DFT results

Compound & Symmetry & Functional & Result \\
\hline
TiIrO3 & No. 161 & DFT (LDA) & near-Fermi-level density of states (DOS, window half-width ≈ 0.4 eV) 0.704 states/eV per atom; largest on-site spin moment 0.001 μ_B \\
ThCr2Si2-type YIr2Si2 & - & DFT-PBEsol & near-Fermi-level density of states (DOS, window half-width ≈ 0.4 eV) 0.325 states/eV per atom \\